First-principles data

Within PBE+D3(BJ), B1 cesium bromide is found to have an average volume per atom of 47.9 Å^3/atom.
hexagonal-diamond Ge in P63/mmc (+1.6% uniaxial strain along [11-20]) was studied in r2SCAN, where its lowest ω_opt(Γ) (< 0 if imaginary) equals 54.57 cm^-1.
ordered W0.375Mo0.625 in C2, monoclinic (-2.4% biaxial strain in the (001) plane) was studied in PET-OMAD-S (machine-learned potential), where its strain energy E_s equals 23.25 meV per atom and its average of the two in-plane principal stresses (tension taken as positive) equals -10.17 GPa.
Within PBEsol, PbCdSSe in R3m, rhombohedral (-2% uniaxial strain along [0001]) is found to have a unit-cell parameter a of 4.101 Å, a lattice parameter c of 19.53 Å, a crystal density of 7.540 g/cm3, a mean nearest-neighbour distance of 2.810 Å, a distance from selenium to the closest atom in its first coordination shell of 2.827 Å and a maximum distance from Se to its first-shell neighbors of 3.003 Å.